First-principles data

We ran r2SCAN+rVV10 on ordered GeSe₀.₅Te₀.₅ (Pmn2₁, no. 31) ((010) plane strained biaxially by +2.4%) and found that its longest distance from Ge to its first shell of neighbours is 2.759 Å and its strain normal to the (010) plane is -1.195 %.
When Y₃Ge₇ (Cmmm, no. 65) is calculated with r²SCAN, the longest distance from Ge to its first shell of neighbours is 3.106 Å.
We ran HSE06 on Ag₆Ge₂O₇ (P2₁, no. 4) (-2% uniaxial strain parallel to [001]) and found that its longest distance from Ge to its first shell of neighbours is 1.795 Å and its mean transverse strain is 0.789 %.
We ran r²SCAN on Cu2GeS3 (Imm2) (+1.5% biaxial strain in the (100) plane) and found that its longest distance from Ge to its first shell of neighbours is 2.361 Å and its strain normal to the (100) plane is -1.296 %.
We ran r²SCAN on PtPd₂NiGe₄ (Pm, no. 6) (+1.5% uniaxial strain parallel to [001]) and found that its longest distance from Ge to its first shell of neighbours is 2.873 Å and its mean transverse strain is -0.504 %.
When Si₂GeC₃ (Cm, no. 8) ((100) plane strained biaxially by +0.8%) is calculated with r²SCAN, the longest distance from Ge to its first shell of neighbours is 1.985 Å and the strain normal to the (100) plane is -0.153 %.
When MnGeO₂ (Cmc2₁, no. 36) ((010) plane strained biaxially by +1%) is calculated with r2SCAN+rVV10, the longest distance from Ge to its first shell of neighbours is 1.909 Å and the strain normal to the (010) plane is -0.959 %.
When MnGaGe (P4/nmm) (+3.6% biaxial strain in the (001) plane, other dimensions held) is calculated with GGA-PBEsol, the longest distance from Ge to its first shell of neighbours is 2.843 Å.
When Ag₃GeS₄ (Pmn2₁, no. 31) is calculated with r²SCAN, the longest distance from Ge to its first shell of neighbours is 2.237 Å.
We ran r²SCAN on La₃Rh₄Ge₄ (Immm, no. 71) ((001) plane strained biaxially by -1.5%) and found that its longest distance from Ge to its first shell of neighbours is 2.513 Å and its strain normal to the (001) plane is 1.512 %.
We ran r²SCAN on Pb2SiGe2 (Cm) (+2% uniaxial strain along [100]) and found that its longest distance from Ge to its first shell of neighbours is 2.818 Å and its mean transverse strain is -0.504 %.
We ran r²SCAN on TiSiGe (Amm2, no. 38) ((010) plane strained biaxially by +0.75%) and found that its longest distance from Ge to its first shell of neighbours is 3.281 Å and its strain normal to the (010) plane is -0.425 %.
We ran r²SCAN on Tl₂GeSe₃ (P1̄, no. 2) ((001) plane strained biaxially by +0.75%) and found that its longest distance from Ge to its first shell of neighbours is 2.419 Å and its strain normal to the (001) plane is -0.526 %.
We ran r²SCAN on Ru5Ge (Cmmm) and found that its longest distance from Ge to its first shell of neighbours is 2.781 Å.
We ran r²SCAN on Ti₂NbSiGe₅ (C2, no. 5) (pressurized to 4 GPa) and found that its longest distance from Ge to its first shell of neighbours is 2.873 Å and its change in volume is -2.675 %.
We ran r²SCAN on Ge₆Se₅Te (C2/m, no. 12) (-0.5% uniaxial strain parallel to [010]) and found that its longest distance from Ge to its first shell of neighbours is 3.170 Å and its mean transverse strain is 0.155 %.